First-principles data

amorphous In-Ga-Zn oxide (In:Ga:Zn = 5:1:6), Ga atom (bonded to 4 O; 3.50 Å from the defect) at an O vacancy holding two H (charge 0; as two H on metals; the missing O was bonded to 3 In; nearest metals In at 2.0 Å, In at 2.4 Å, In at 2.5 Å, In at 2.6 Å and In at 3.1 Å) / DFT-r2SCAN (remark: such values missed their lab check; a learned potential made the glass; includes a lasting rearrangement of the glass) / C_Q (e²qQ/h) of ⁷¹Ga 18.2 MHz / EFG tensor asymmetry 0.85
surface reaction TaCl5(ads) + AlI2(ads) → TaCl4(ads) + AlClI2(ads) on Al-terminated Al3Ta(110) / harmonic transition-state theory on rev-vdW-DF2 (remark: this method missed its lab check on barriers) / log10 of the forward reaction rate per site in s⁻¹ at unit coverages and 200 °C 11.3 / log10 of the forward reaction rate per site in s⁻¹ at unit coverages and 300 °C 11.5 / log10 of the forward reaction rate per site in s⁻¹ at unit coverages and 400 °C 11.6